the gas-phase ion-pair formation e⁻ + Sn(NMe2)2 → Sn(NMe2)⁺ + NMe2⁻ + e⁻ by ωB97M-V//ωB97X-D3(BJ) (remark: not checked against measurements) -> 0 K thermochemical threshold energy 8.37 eV
an isolated pair of neutral I and Re atoms, lowest electronic state found by scalar-relativistic r²SCAN -> splitting between the two lowest-energy electron configurations found (R = 1.1 Å) 0.86 eV, splitting between the two lowest-energy electron configurations found (R = 1.2 Å) 0.82 eV, splitting between the two lowest-energy electron configurations found (R = 1.3 Å) 0.47 eV, splitting between the two lowest-energy electron configurations found (R = 1.4 Å) 0.71 eV, splitting between the two lowest-energy electron configurations found (R = 1.5 Å) 0.12 eV, splitting between the two lowest-energy electron configurations found (R = 1.6 Å) 0.03 eV
a single Rh adatom at an A step (with a square microfacet), with Al in every second site of its edge, of Rh(111) by transition-state theory on PBEsol (remark: the same calculation in r2SCAN+rVV10 missed its lab check on barriers; the added element's arrangement is assumed; only a scale, as the barrier is under 3 kT) -> per-path rate constant for adatom hopping on the terrace at 400 °C 1.5e+11 s⁻¹
one Ne atom on free-standing monolayer h-BN with a triangular nine-atom hole (six B and three N) whose 9 rim atoms each carry one H by rev-vdW-DF2 on r²SCAN+rVV10 geometries (remark: r2SCAN+rVV10 missed its lab check on the few such cases measured; partly strain, at r2SCAN+rVV10's lattice constant) -> permeation barrier from the physisorbed state 0.043 eV
the gas-phase ion-pair formation e⁻ + SiClBrI2 → SiClI2⁺ + Br⁻ + e⁻ by PBE0-D3(BJ)//ωB97X-D3(BJ) (remark: not checked against measurements) -> 0 K thermochemical threshold energy 7.82 eV
SiI₃OC(CH₃)(CHC(CH₃)(O))(a) fragmentation to acac(a) + SiI₃(a) on (011)-oriented PtSi with a terminating layer of Si (axes chosen so that b < a < c), acac: acetylacetonate by harmonic transition-state theory on rev-vdW-DF2 (remark: this method missed its lab check on barriers; only an estimate, as no saddle converged) -> log10 γ at 300 °C, γ = reaction probability per gas-surface collision 0.0
reaction Ru(PhEt)(chd)* → Ru(chd)* + PhEt* on Ru(0001) precovered with 0.6 PhEt per nm², 1.59 nm² cell, PhEt: ethylbenzene, chd: 1,3-cyclohexadiene by harmonic transition-state theory on rev-vdW-DF2 (remark: this method missed its lab check on clean surfaces' barriers; any barrier to entering the layer is left out; DFT didn't follow the whole path; may be too fast, as any rise to the separated fragments isn't counted) -> log10 γ (reaction probability per gas-phase collision with the surface, no blocking by the layer, 300 °C) 0.0
single In atom on free-standing ML 1T-TiS₂ with a top-bottom S vacancy pair at the shortest possible separation, in its adsorbed configuration by r²SCAN+rVV10 (remark: the spin state depends on the k-mesh) -> In magnetic moment (Hirshfeld) 0.00 μB, total magnetisation 5 μB
process ScCl₂(SH)(g) + e⁻ → ScCl(SH)(g) + Cl⁺(g) + 2e⁻ by r²SCAN-D4//ωB97X-D3(BJ) (remark: not checked against measurements) -> 0 K thermochemical threshold energy 18.31 eV
(2̄01)-oriented freestanding β-Ga₂O₃ (C2/m) film 6 cation layers thick, Miller indices referred to a 12.2 × 3.0 × 5.8 Å cell, 2×1 surface cell, 4 H₂O adsorbed per 45 Å² cell on each surface by r²SCAN+rVV10 (remark: not checked against measurements) -> ⟨d_M–O⟩ for surface μ_3-O 1.89 Å, average bond length d_avg between surface OH and its 1 coordinating cation 1.84 Å, mean metal–ligand bond length of surface OH species attached to 3 metal centres 2.04 Å
thermal ALD of TiSi2 on Si-terminated C54-TiSi2(111) from Ti(CH3)2Cp2, then SiHCl3, then H2, doses: 10 Pa for 2 s then 100 Pa for 10 s then 100 Pa for 10 s, with 5 s purges by a mean-field microkinetic model on RPBE//rev-vdW-DF2 (worse than guessing on published processes) (remark: this model missed its lab check; the model has no sink for the precursor's carbon, so any that stays limits growth; saturation is unsure, as dense layers rebuild the surface; no growth of TiSi2; that may be false, as this functional puts deposition too far uphill) -> net number of Si atoms deposited per unit area per cycle at 100 °C 0.00 atoms/nm², net number of Ti atoms deposited per unit area per cycle at 100 °C 0.00 atoms/nm², net number of Si atoms deposited per unit area per cycle at 200 °C 0.00 atoms/nm², net number of Ti atoms deposited per unit area per cycle at 200 °C 0.00 atoms/nm²
Rh self-diffusion along the coincidence interface of Rh(111) with Si-terminated 3C-SiC(111), matched at 4:3 surface cells, rotated by 30°, SiC strained by 0.7% and 0.7% by RPBE (remark: the same calculation in r2SCAN missed its lab check; an idealized interface; metastable, as the host can rebuild around the defect; may depend on the cell's width) -> self-interstitial formation energy in Rh 2.85 eV
methylated amorphous SiO2 (a model of SiOCH), with 2.8 Si-CH3 and 1.4 OH per nm², trihydrido(trimethylamine)aluminium adsorbed, 1.45 nm² cell by ωB97M-V//r²SCAN+rVV10 (remark: not checked against measurements; one patch of a glass that a learned potential made; the slab may have a lower form) -> molecular adsorption energy (negative if bound) -0.80 eV
OH-terminated m-HfO₂(1̄11) (terminal OH: 2.3 nm⁻², bridging OH: 2.3 nm⁻²), F atom (bonded to C; one of 6 alike) of intact adsorbed octafluorocyclobutane, surface concentration Γ = 0.76 nm⁻² by HSE06 ΔSCF on r²SCAN+rVV10 geometries (remark: its lab check passed, but had no case like this) -> F 1s XPS peak position on a binding-energy scale zeroed at the adsorbate-free surface's vacuum level and calibrated with one measured line 694.36 eV
gaseous SnH3(SMe)⁻, doublet, anion of: trihydrido(methanethiolato)tin by ωB97X-D3(BJ) -> Sn Hirshfeld charge -0.03 e, lowest Hirshfeld charge q(H) of any H atom bonded only to the central Sn -0.19 e, max. Hirshfeld charge per terminal H on central Sn -0.15 e, Hirshfeld charge on the methanethiolato ligand -0.47 e, Hirshfeld spin on Sn 0.51, lowest Hirshfeld spin population among terminal H ligands on the Sn center 0.02
superlattice of alternating rutile TiO₂ and SiO₂ layers in the (100) orientation, 2 and 1 cation planes in turn, stress-free, space group Pnnm by r²SCAN+rVV10 (remark: not checked against measurements) -> effective coordination number of Si 5.9, Δr_max(Si) from the ideal site 0.00 Å, Δr_max(O) from the ideal site 0.17 Å
hydrogenated amorphous silicon carbonitride (a-SiCN:H, 39 at.% H, Si₃₆N₂₂C₂₈H₅₄ cell), reaction Si-N + H2S → Si-SH + H-N of one molecule with one Si-N bond, at one 1.75 Å bond picked as typical, with the attacked Si bonded to 1 N and 3 C, and the leaving N to 3 Si at angles of 119° and 143° to the bond, at the transition state by r²SCAN+rVV10 (remark: the glass is a bond-switching model) -> Bader charge on the attacked Si atom 2.69 e, net atomic charge of the leaving N from Bader analysis -2.17 e, Bader charge of the molecule-derived S -0.39 e, Bader charge on the transferred H atom 0.32 e
surface reaction CH₃OH_ads → CH₃_ads + OH_ads over Ir(111) by harmonic transition-state theory on optB88-vdW//rev-vdW-DF2 (remark: the same calculation in rev-vdW-DF2 missed its lab check on barriers) -> log10 of the forward rate constant in s⁻¹ at 200 °C -8.4, log10 of the forward rate constant in s⁻¹ at 300 °C -4.6, log10 of the forward rate constant in s⁻¹ at 400 °C -1.9, log10 k_b (s⁻¹ per site, unit coverages) at 300 °C -5.7, log10 γ at 300 °C, γ = reaction probability per gas-surface collision -15.1
IrCl(CO)₂ + HCl → IrHCl₂(CO)₂ (gas phase, oxidative addition) by ωB97M-V//ωB97X-D3(BJ) -> Eckart tunnelling correction κ for the highest-energy TS at 100 °C 1, Eckart tunnelling correction κ for the highest-energy TS at 200 °C 1, Eckart tunnelling correction κ for the highest-energy TS at 300 °C 1, Eckart tunnelling correction κ for the highest-energy TS at 400 °C 1
otherwise H-saturated Si(110), reaction PH3(g) → PH2* + H* (dissociative adsorption; PH2 goes to the Si atom and H to the Ge atom) at two bonded surface atoms (bare Si and bare Ge), 1.25 nm² slab cell by transition-state theory on HSE06-D3(BJ)//r²SCAN+rVV10 (remark: r2SCAN+rVV10 missed its lab check on barriers) -> log10 r (r in s⁻¹ per free site), from the gas phase at 1 Torr and 600 °C 4.3, log10 r (r in s⁻¹ per free site), from the gas phase at 1 Torr and 800 °C 3.9, log10 r (r in s⁻¹ per free site), from the gas phase at 1 Torr and 1000 °C 3.7, log10 of the rate constant in s⁻¹ from the adsorbed state at 400 °C 7.2, log10 of the rate constant in s⁻¹ from the adsorbed state at 600 °C 8.4, log10 of the rate constant in s⁻¹ from the adsorbed state at 800 °C 9.2
12-formula-unit anatase TiO₂ cell containing 1 Ca_Ti and 1 oxygen vacancy (V_O), most stable configuration found, cell and ions fully relaxed, Cm symmetry by r²SCAN+rVV10 (remark: not checked against measurements) -> effective coordination number of Ca 5.5, Δr_max(Ca) from the ideal site 0.08 Å, Δr_max(O) from the ideal site 0.67 Å
amorphous Si₄₀C₄₄H₆₀ (SiC:H, [H] = 42 at.%), reaction Si-H + H2 → Si-H + H2 of one molecule with one Si-H bond, single site chosen for low TS energy, bond length: 1.47 Å, attacked Si coordination: 1 H + 3 C, leaving H coordination: 1 Si by r²SCAN+rVV10 (remark: this method missed its lab check on reaction energies; the glass is a bond-switching model; an exchange, so it measures only a rearrangement of the glass) -> energy change on reaction (starting from the free gas and the empty glass, by-product lost to the gas phase, negative if energetically favoured) 0.00 eV
Cs₂Cu₅Se₄ [Cmcm], r2SCAN-optimized geometry with lattice parameters a < c < b by DFT-r2SCAN -> Sharvin conductance per unit area through the (111) plane 0.256 ×10¹⁵ S/m²
corundum (Al₂O₃), O–Hf defect pair (Oᵢ–Hf(Al)), charge +1, C1 symmetry, local vibrational mode: the 2nd highest of 2, mainly a stretch of Al-O by DFT-r2SCAN (remark: may lie within the host's longitudinal optical band) -> fractional contribution to the kinetic energy of the mode from one aluminum atom located 1.73 Å from the defect oxygen 0.26, KE(defect O)/KE(mode) 0.21, mode KE fraction on one nearby O 0.11, fraction of the mode's kinetic energy on one O atom 1.42 Å from the defect O atom 0.06, vibration angle of the defect's O atom with respect to the c-axis 31 °